Computed values

At the r2SCAN level, an In atom (bonded to 6 O; 2.57 Å from the defect) at interstitial H (charge +1; as a hydroxyl; nearest metals In at 2.6 Å, In at 2.6 Å, Zn at 2.8 Å, Ga at 3.0 Å and Ga at 3.0 Å) in amorphous InGaZnO₄ with a low mass density of 5.53 g cm⁻³ (remark: not checked against measurements; a learned potential made the glass; without the cell's charged background, about 0.2 eV higher per unit of positive charge; with the core hole its sign may differ) shows an initial-state In 1s core-level binding energy shift relative to the In average in the defect-free film of 0.22 eV and an In 1s binding energy shift without final-state effects, relative to the same atom in the absence of the defect of 0.42 eV.
According to r2SCAN+rVV10, the reaction Mo(cht)(CO)3 → Mo(cht)(CO)2* + CO (Mo(cht)(CO)3 = tricarbonyl(cycloheptatriene)molybdenum) on amorphous SiO₂ with a methylated surface, used as a model of SiOCH, having 2.8 Si-CH₃ and 1.4 OH per square nanometer (1.45 nm² supercell) (remark: one patch of a glass that a learned potential made; the slab may have a lower form) has a Mo–O bond length of the newly formed bond in the product of 2.30 Å.